Relaxed structures from a DFT study of the aqueous cleavage of the Zr-O bond of Zr(OH)F2-OZr(OH)3 (a cluster model of ZrO2) by OH⁻; 3 further explicit waters, hydrolysis

They can include metastable forms and fragments. Learned potentials proposed many of the starting structures.

The reactants' complex (2 F, 11 H, 9 O and 2 Zr atoms, charge -1, singlet), relaxed in B3LYP-D4 in a continuum of water:
24
pbc="F F F"
O -1.776 2.184 -2.558
Zr -1.006 0.688 -1.514
O -2.515 0.441 -0.225
O 0.623 1.781 -0.81
O 0.024 -0.947 -0.441
Zr 0.382 -1.331 1.651
O -1.593 -0.923 1.996
F 2.387 -1.287 1.205
F 0.837 -1.17 3.606
O 0.721 0.99 1.701
O 0.29 -3.329 1.514
O 3.089 0.483 -0.802
O -0.861 -0.603 -3.082
H -1.922 2.866 -3.221
H -2.294 -0.064 0.597
H 0.669 2.728 -1.009
H -1.97 -0.523 2.792
H 0.707 1.403 0.784
H -0.495 -3.892 1.55
H 0.082 1.489 2.231
H 2.917 -0.17 -0.094
H 2.24 0.976 -0.868
H 0.567 -1.489 -1.034
H -1.104 -0.302 -3.969

The products' complex (2 F, 11 H, 9 O and 2 Zr atoms, charge -1, singlet), relaxed in B3LYP-D4 in a continuum of water:
24
pbc="F F F"
O 1.084 0.69 -1.485
Zr -0.93 0.513 -1.95
O -0.828 -1.455 -1.216
O -1.686 -0.385 -3.63
O -0.965 2.29 -2.893
Zr 0.74 -0.569 2.595
O 1.546 0.777 3.867
F 2.32 -1.847 2.719
F -0.299 -1.597 3.971
O 0.094 -2.162 1.062
O -0.739 0.488 1.828
O 2.002 0.216 0.872
O -2.189 1.039 -0.431
H 1.548 1.471 -1.821
H -1.114 -2.232 -1.715
H -1.897 0.187 -4.382
H 1.28 1.703 3.95
H -0.276 -1.888 0.143
H -1.289 0.713 1.044
H 0.726 -2.88 0.903
H 2.868 -0.202 0.75
H 1.628 0.396 -0.061
H -1.044 2.805 -3.703
H -2.578 1.926 -0.414

The reactants' complex (2 F, 11 H, 9 O and 2 Zr atoms, charge -1, singlet), relaxed in B3LYP-D4 in a continuum of water:
24
pbc="F F F"
O 3.309 -1.172 -0.407
Zr 1.753 -0.599 0.757
O 2.685 0.608 2.064
O 0.492 -1.68 -0.81
O -0.217 0.176 1.224
Zr -2.124 0.793 0.247
O -3.807 1.474 -0.672
F -3.078 -0.463 1.544
F -2.261 2.257 1.651
O -0.81 1.875 -0.99
O -1.91 -0.863 -1.049
O 1.603 1.123 -0.75
O 1.653 -2.188 1.979
H 3.449 -1.044 -1.354
H 2.952 1.535 2.001
H -0.482 -1.382 -0.952
H -4.176 1.138 -1.5
H 0.884 -1.814 -1.686
H -2.509 -1.618 -0.956
H -1.089 2.2 -1.857
H 0.646 1.465 -0.917
H 2.013 0.982 -1.616
H -0.281 0.279 2.187
H 1.305 -3.081 1.86
